First-principles data

Formula & Symmetry & Theory & Remark & Ratio of the largest to the smallest principal lattice thermal conductivity at 300 K in r2SCAN with a Hubbard U correction & Lattice thermal conductivity along the least conductive direction at 300 K (r2SCAN+U) [W m⁻¹ K⁻¹] & Directionally averaged κL at 300 K (BTE, r2SCAN+U) [W m⁻¹ K⁻¹] \\
\hline
triclinic Ni5Na4O10 & P-1 & Boltzmann equation in r2SCAN+U & without scattering by spins & 2.3 & 4.67 & 8.37 \\